β-phase ZrF4(100), ligand transfer F* + AlCl(CH3)2 → CH3* + AlFCl(CH3), which hands CH3 to a top Zr atom (originally bonded to 6 F; already with 2 CH3 in place of as many F), 1.54 nm² surface cell | HSE06-D3(BJ)//r2SCAN+rVV10 (remark: not checked against measurements) | adsorption energy before reaction (negative if bound) -1.48 eV | reaction energy (from the separated reactants to the adsorbed products, before desorption) 0.58 eV | reaction energy (from the separated reactants to the separated products, in the surface's lowest form found) 1.09 eV